Ti–N bond cleavage in Ti(OH)$_3$-NHTi(OH)$_3$ (a cluster model of the oxidized titanium nitride surface) by F⁻ in aqueous solution, plus 3 explicit H2O, etchant conc. 1 M, route beginning with attachment of the incoming group to the metal by ωB97M-V/SMD//B3LYP-D4 (remark: this method missed its lab check; the change with temperature is unreliable; the metal has fewer neighbors than in many solids, so may react far more easily than its film; the metal may hold too few waters; ωB97M-V's barriers on metals are below measured ones; forms with a further bridge, which can be much lower, were left out) -> Δ‡G at 80 °C (greatest increase from the reactants or any preceding local minimum) 24.6 kJ mol⁻¹, log10 of the Eyring rate constant per bond (s⁻¹) at 80 °C and 1 M etchant 9.2
O vacancy near the interface of orthorhombic HfO$_2$(100) on amorphous SiO$_2$, 3.0 Å into the orthorhombic HfO2 from interface 1, total charge 0, reaction: among the atoms of the O vacancy + H2, a step that breaks Hf-H and forms Hf-H and Hf-H by r2SCAN (remark: one path at one site in one model; a more direct path may be much lower; a doubtful saddle; no saddle lies above both ends; not checked against measurements) -> transition-state energy, E$_{TS}$, with the bare neutral site and H$_2$ in the gas phase as the energy zero -0.54 eV
bare β-Si3N4(0001), Si atom (in C2H8NSi; bonded to 2 H and N, and to N of the surface) of reacted SiH3(NMe2) (split into C2H8NSi (on N and Si) and H (on Si)), coverage 0.67 per nm² by HSE06 ΔSCF on r2SCAN+rVV10 geometries (remark: not checked against measurements; the surface is metastable, as it has a lower form; other products may be lower) -> core-level Si 2p3/2 binding-energy shift (relative to Si bonded to 3 H and N in gaseous SiH3(NMe2)) 0.76 eV
amorphous multicomponent oxide with In, Ga and Zn cations in a mole ratio of 3:2:1, O atom (neighbours Ga at 1.81 Å (which has 4 O), Zn at 2.00 Å (4 O), In at 2.08 Å (5 O); 2.46 Å from the defect) at an O vacancy (charge +2; the missing O was bonded to 1 In, 1 Ga and 1 Zn; nearest metals In at 2.2 Å, Ga at 2.5 Å, Zn at 2.7 Å, Zn at 2.7 Å and In at 3.5 Å) by LAK with a full core hole on r2SCAN geometries (remark: such values missed their lab check; a learned potential made the glass) -> oxygen K-edge absorption threshold shift ΔE relative to the same atom in the absence of the defect 0.34 eV, E$_{centroid}$(with defect) − E$_{centroid}$(without defect) for the same atom's O K-edge absorption -0.17 eV
a Ga vacancy near the interface of Al2O3 on As-terminated In0.5Ga0.5As(001), 2.4 Å into the In0.5Ga0.5As from interface 1, the upper As-terminated (001) face of In0.5Ga0.5As against Al2O3, at a site bonded to 4 As by HSE06 (remark: one site in one model; one charge is only metastable; includes a wider rearrangement of the stack; the carrier is trapped on other atoms nearby; not converged with the cell's size; this method missed its lab check) -> Fermi level above the amorphous Al$_2$O$_3$ VBM at which charge states -2 and -3 have equal formation energy 4.66 eV, (-2/-3) charge transition level below the CBM of amorphous Al$_2$O$_3$ 0.78 eV
Sn at the Σ5 (001) twist boundary in face-centred cubic Rh, solute swapped for a Rh atom 1.1 Å from the plane of the boundary, one per 0.72 nm² of boundary area by r2SCAN (remark: this method missed its lab check) -> E$_{seg}$ relative to a substitutional site in bulk Rh (negative if bound) -0.42 eV
a single Pd adatom at a B step (with a triangular microfacet) of Pd(111) by transition-state theory on RPBE with PBEsol's prefactor (remark: the same calculation in r2SCAN+rVV10 missed its lab check on barriers; the slab's magnetism may be an artefact; the prefactor is assumed, and may be tenfold off) -> step-edge exchange rate per path for adatom descent at 25 °C 4.7e+07 s⁻¹, step-edge exchange rate per path for adatom descent at 100 °C 3.9e+08 s⁻¹, step-edge exchange rate per path for adatom descent at 250 °C 4.5e+09 s⁻¹, step-edge exchange rate per path for adatom descent at 400 °C 1.7e+10 s⁻¹
V2N [P-31m], interstitial F, most stable site, F next to 6 V and 8 N by r2SCAN (remark: rough, from a coarse k-mesh) -> relaxation volume 5.5 Å³
a bilayer of GaSe-type GaInTe2 (Te-Ga-In-Te from the bottom) on GaSe-type GaInTe2 (Te-In-Ga-Te from the bottom) sliding from AbbA BaaB to AbbA CbbC stacking, sites lettered from the bottom, anions in capitals by r2SCAN+rVV10 (remark: not checked against measurements; the shear stress is rough) -> peak interlayer shear stress (out of AbbA CbbC stacking) 332 MPa
amorphous In-Ga-Zn oxide (In:Ga:Zn = 3:1:1), O atom (bonded to 2 In and 1 Ga; 3.87 Å from the defect) at interstitial H (charge -1; as a hydroxyl; nearest metals Ga at 2.5 Å, In at 2.6 Å, In at 2.6 Å, Ga at 2.6 Å and In at 3.1 Å) by HSE06 on r2SCAN geometries (remark: such values missed their lab check; a learned potential made the glass; metals trap two of the electrons, and in HSE06 such forms are almost never as stable as charge +1) -> ¹⁷O C_Q 5.68 MHz
P penetration TS at IrSi(011) (Si-terminated), b < a < c convention, 1.3 P/nm², between the global surface minimum and the most stable site in the first 2.15 Å by rev-vdW-DF2 (remark: the saddle leads to a state with a displaced host atom) -> vertical offset of P above the highest atoms of the clean substrate -0.46 Å, nearest-neighbor P–Ir distance 2.14 Å, nearest-neighbor P–Si distance 2.28 Å, QTAIM charge of P -0.08 e
amorphous SiO2 of ordinary density, built by bond switching, reaction Si-O + HCl → Si-Cl + H-O of one molecule with one Si-O bond, at one 1.63 Å bond picked for a low product, with the attacked Si bonded to 4 O, and the leaving O to 2 Si at an angle of 130° to the bond, in the product by r2SCAN+rVV10 (remark: the glass is a bond-switching model) -> partial charge of the attacked silicon from Bader analysis 3.21 e, leaving O Bader charge -1.47 e, partial charge (Bader) on the molecule's Cl -0.76 e, partial charge (Bader) on the transferred H 0.66 e
polar orthorhombic (Pca21) Hf0.5Zr0.5O2 with Sr on 3.12% of the cation sites, compensating vacancies on 1.56% of the O sites and uncompensated vacancies on 3.12% of the O sites, stress-free, one quasi-random Zr16Hf15SrO61 cell by HSE06 (remark: not checked against measurements) -> computed band-gap energy (counting any defect levels) 1.91 eV
Si(100)-(2×1):F with one F per dimer Si atom, one impact of a neutral 50 eV Ar atom, normal incidence, impact parameter 1.28 Å to F (1.5 Å above the top) and 1.26 Å to Si (at the top), slab at 0 K, depths below the host's highest atom, negative above it by r2SCAN molecular dynamics (remark: one trajectory, not a mean) -> instantaneous depth of the bombarding particle 330 fs into the trajectory -3.65 Å
TaC [Fm-3m], Os migration by the vacancy mechanism, on C's site, paired with a vacancy of C by PBEsol on r2SCAN geometries (remark: not checked against measurements; activation energies built on it missed their lab check) -> migration barrier in all three dimensions 2.63 eV, highest transition-state energy among the impurity hops, referenced to the ground-state impurity–vacancy complex 1.43 eV
t-phase Hf$_{0.25}$Zr$_{0.75}$O$_2$ (P42/nmc) with 3.12% Mg (cation-site basis) and 1.56% compensating O vacancies (O-site basis), zero pressure, one Zr$_{24}$Hf$_7$MgO$_{63}$ SQS by r2SCAN+rVV10 -> average Bader charge per Mg atom 1.77 e, average Bader charge per Zr atom 2.69 e, average Bader charge per Hf atom 2.74 e, average Bader charge per O atom -1.36 e
single Pd atom adsorbed at a close-packed step of Ni(100) by transition-state theory on r2SCAN+rVV10 with RPBE's prefactor (remark: this method missed its lab check on barriers; the prefactor is assumed, and may be tenfold off) -> step-edge exchange rate per path for adatom descent at 25 °C 9.1e-05 s⁻¹, step-edge exchange rate per path for adatom descent at 100 °C 0.19 s⁻¹, step-edge exchange rate per path for adatom descent at 250 °C 1100 s⁻¹, step-edge exchange rate per path for adatom descent at 400 °C 140000 s⁻¹
CoSi$_2$(110) slab with one Zr atom substituted at the Co site 3.8 Å below its Co/Si-terminated surface, Zr moves off-site on relaxation by rev-vdW-DF2 -> vertical offset of Zr above the highest atoms of the clean substrate -2.84 Å, distance of Zr from the ideal lattice position 0.96 Å, nearest-neighbor Zr–Si distance 2.59 Å, QTAIM charge of Zr 1.22 e, largest atomic displacement in the host lattice 1.04 Å
aqueous conversion of [Co(C4H5O6)(H2O)4]²⁺ (octahedral, singlet, ligand bound by 1 alcohol OH and 1 carboxyl O, protonated at alcohol O, carboxyl O and coordinated alcohol O) to [Co(C4H5O6)(H2O)5]²⁺ (octahedral, singlet, ligand bound by 1 carboxyl O, protonated at alcohol O ×2 and carboxyl O), balanced by liquid water; ligand, in any protonation state: L-tartrate by PBE0-D3(BJ)/SMD//B3LYP-D4 with no outer waters (remark: not checked against measurements) -> change in standard Gibbs free energy at 25 °C 16.9 kJ mol⁻¹
Cu [Fm-3m], ordered alloy with Se on 1 of 16 Cu sites, neutral Cu15Se cell of symmetry Im-3m by RPBE -> average cell edge a reduced to the host unit cell 3.722 Å
reaction Ru(CH2CHCHCH2)(PhEt)* → Ru(cyclo[C(CH2CH2)CHCHCHCHCH])(CH2CHCHCH2)* + H* on Ru(10-15) precovered with 5.9 NH per nm², 1.69 nm² cell, PhEt: ethylbenzene by harmonic transition-state theory on r2SCAN+rVV10//rev-vdW-DF2 (remark: the same calculation in rev-vdW-DF2 missed its lab check on clean surfaces' barriers; the layer rearranges into a higher form than its reference, and a lower one may exist; the barrier may be far too high, as the path may not begin at the reactant's lowest pose; the search may have missed a lower arrangement of the layer; may be too fast, as any rise to the separated fragments isn't counted) -> log10 k$_{fwd}$ (s⁻¹) at 200 °C 4.4, log10 k$_{fwd}$ (s⁻¹) at 300 °C 5.7, log10 k$_{fwd}$ (s⁻¹) at 400 °C 6.7
hydroxylated m-HfO$_2$(001) with 7.6 bridging OH/nm², band of the bend of OH bonded to two Hf (mixed with the antisymmetric Hf-O stretch of OH bonded to two Hf; symmetric Hf-O stretch of OH bonded to two Hf; the 4th highest in wavenumber of 5 such; one mode per cell) at the reacting site before the step O-H* + HfCl4 → O-HfCl3* + HCl, 1.1 nm² per periodic cell by rev-vdW-DF2 (remark: such values missed their lab check in r2SCAN+rVV10; less sure, as it couples to atoms that were held) -> harmonic frequency 474 1/cm
interstitial O$_2$ molecule in amorphous In-Ga-Zn oxide (In:Ga:Zn = 1:1:2), void-adjacent site where it sits as triplet O$_2$ in charge state 0, neither O bonded to a metal by HSE06 (remark: a learned potential made the glass; not checked against measurements, and a related check on crystals missed; one site in one model; includes a lasting rearrangement of the glass) -> (-/2-) CTL below the CBM 0.50 eV
the gas-phase protolysis TaH3Cp2 + HBr → TaH2Cp2Br + H2 by PW6B95-D3(BJ)//ωB97X-D3(BJ) (remark: the same calculation in ωB97M-V missed its lab check on transition metals' reaction enthalpies) -> enthalpy change of the reaction at 298 K -94.3 kJ mol⁻¹